DFT results

(O₂)_i in low-density a-InGaZnO₄ (ρ = 5.53 g cm⁻³) (void-adjacent site where it sits as triplet O₂ in charge state 0, neither O bonded to a metal) was studied in HISS (remark: a learned potential made the glass; not checked against measurements, and a related check on crystals missed; one site in one model), where its effective electron correlation energy (U) equals 0.36 eV.